With r²SCAN + SOC, we obtain for YIrSi3 (I4mm) (remark: The undoped crystal's own electrons and holes change the coefficient by 10 μV/K or more up to 10²¹ per cm³ at 300 K, up to 10²¹ at 600 K and up to 10²¹ at 900 K, and the second set's often at heavier doping and lower temperature too. Those values hang on the overlap, and on giving electrons and holes the same relaxation time. HSE06 gives these bands no gap) a thermopower S (undoped, a direction, 300 K) of 1 μV K⁻¹, a thermopower S (undoped, a direction, 600 K) of 1 μV K⁻¹, a thermopower S (undoped, a direction, 900 K) of 0 μV K⁻¹, an intrinsic S_cc(300 K) of 4 μV K⁻¹, an intrinsic S_cc(600 K) of 8 μV K⁻¹ and an intrinsic S_cc(900 K) of 12 μV K⁻¹.